DFT results

amorphous InGaZnO4 (cooled at 3 K/ps), O atom (bonded to 2 In, 1 Ga and 1 Zn; 3.17 Å from the defect) at an O vacancy (charge +2; the missing O was bonded to 1 In, 2 Ga and 1 Zn; nearest metals In at 2.2 Å, Zn at 2.4 Å, Ga at 2.5 Å, Ga at 2.8 Å and In at 3.1 Å); r²SCAN (remark: not checked against measurements; a learned potential made the glass; without the cell's charged background, about 0.2 eV higher per unit of positive charge; with the core hole its sign may differ); O 1s XPS binding energy shift (initial-state approximation) referenced to the mean of all O sites in the defect-free film 0.12 eV; defect-induced initial-state shift in the O 1s binding energy of the same atom 0.29 eV
amorphous In-Ga oxide (In:Ga = 1:1), O atom (bonded to 1 In and 2 Ga; 1.85 Å from the defect) at interstitial H (charge +1; as a hydroxyl; nearest metals In at 2.6 Å, Ga at 2.8 Å, In at 2.8 Å, Ga at 3.0 Å and Ga at 3.0 Å); r²SCAN (remark: not checked against measurements; a learned potential made the glass; without the cell's charged background, about 0.2 eV higher per unit of positive charge; with the core hole its sign may differ); O 1s XPS binding energy shift (initial-state approximation) referenced to the mean of all O sites in the defect-free film 0.44 eV; defect-induced initial-state shift in the O 1s binding energy of the same atom 0.38 eV
amorphous 4:2:3 indium-gallium-zinc oxide, O atom (bonded to 1 In and 3 Zn; to 2 In and 1 Zn without the defect; 2.61 Å from the defect) at interstitial H (charge -1; as H on metal; nearest metals In at 1.7 Å, In at 2.1 Å, Zn at 2.9 Å, Ga at 3.0 Å and In at 3.1 Å); r²SCAN (remark: not checked against measurements; a learned potential made the glass; usually not the lowest form at this charge; without the cell's charged background, about 0.2 eV higher per unit of positive charge; with the core hole its sign may differ); O 1s XPS binding energy shift (initial-state approximation) referenced to the mean of all O sites in the defect-free film -0.67 eV; defect-induced initial-state shift in the O 1s binding energy of the same atom -0.25 eV
amorphous 1:3:2 indium-gallium-zinc oxide, O atom (bonded to 1 In and 2 Ga; 3.97 Å from the defect) at an O vacancy holding two H (charge +2; as one H on metal and a hydroxyl; the missing O was bonded to 1 Ga and 3 Zn; nearest metals Ga at 1.7 Å, Zn at 2.1 Å, Zn at 2.2 Å, Zn at 2.7 Å and Ga at 3.0 Å); r²SCAN (remark: not checked against measurements; a learned potential made the glass; includes a lasting rearrangement of the glass; without the cell's charged background, about 0.2 eV higher per unit of positive charge; with the core hole its sign may differ); O 1s XPS binding energy shift (initial-state approximation) referenced to the mean of all O sites in the defect-free film 0.02 eV; defect-induced initial-state shift in the O 1s binding energy of the same atom 0.01 eV